{"formula": "orthorhombic FeTaO4", "sg": "Pnc2, No. 30", "xc": "r2SCAN+U", "electron DOS effective mass [m_e]": 18, "effective density of states for electrons at T = 300 K [per cm³]": 1.8e+21, "energy of the next same-spin conduction band above the lowest conduction band [eV]": 0.00, "m_h* [m_e]": 2.0, "density-of-states mass m_d* for holes [m_e]": 3.5, "effective density of states at the valence band edge at 300 K [per cm³]": 1.6e+20}
{"formula": "Sr4Hf3SnO12", "sg": "P-1", "xc": "r2SCAN meta-GGA", "electron DOS effective mass [m_e]": 0.48, "effective density of states for electrons at T = 300 K [per cm³]": 8.3e+18, "energy of the next conduction band above the lowest one [eV]": 0.03, "m_h* [m_e]": 4.1, "density-of-states mass m_d* for holes [m_e]": 7.0, "effective density of states at the valence band edge at 300 K [per cm³]": 4.7e+20}
{"formula": "orthorhombic RbAuNpTe3", "sg": "Cmcm, No. 63", "xc": "r2SCAN+rVV10", "electron DOS effective mass [m_e]": 7.6, "effective density of states for electrons at T = 300 K [per cm³]": 5.3e+20, "energy of the next same-spin conduction band above the lowest conduction band [eV]": 0.00, "m_h* [m_e]": 1.3, "density-of-states mass m_d* for holes [m_e]": 3.6, "effective density of states at the valence band edge at 300 K [per cm³]": 1.7e+20}
{"formula": "trigonal IrSF", "sg": "P3m1, No. 156", "xc": "r2SCAN+rVV10", "electron DOS effective mass [m_e]": 7.0, "effective density of states for electrons at T = 300 K [per cm³]": 4.6e+20, "energy of the next conduction band above the lowest one [eV]": 1.10, "m_h* [m_e]": 1.0, "density-of-states mass m_d* for holes [m_e]": 1.3, "effective density of states at the valence band edge at 300 K [per cm³]": 3.8e+19}